Formula, Space group, Functional, Result
ClEuPYb, R-3m, r2SCAN, V/N 25.2 Å^3/atom
BCoHO3, Cc, r2SCAN, net magnetization 0.00 Bohr magnetons per atom
CoGe2Ni, P2_1/m, r2SCAN, shear modulus of elasticity 84 GPa; Young's modulus 214 GPa
CaAl2O3(TeO3), R3, HSE06, computed lowest direct bandgap 4.74 eV
polar lithium osmate, -, HSE06, E_f -1.35 eV/atom
Cl7FeSe, P1, r2SCAN+rVV10, E_f -0.80 eV/atom
CrCuF6Rb, C2, r2SCAN+rVV10, E_f -2.74 eV/atom
As2CsF7, C2/m, r2SCAN, crystal density 3.65 g cm⁻³; energy of cohesion 3.66 eV/atom
FeZnSb, F-43m, r2SCAN, V/N 18.6 Å^3/atom
LiN3PSc, Cc, HSE06, computed bandgap 3.42 eV
KMo2O6, P4/mmm, r2SCAN, V/N 12.7 Å^3/atom
beta-CoCsO2, -, r2SCAN+U, crystal density 4.81 g cm⁻³; energy relative to competing phases -32 meV atom⁻¹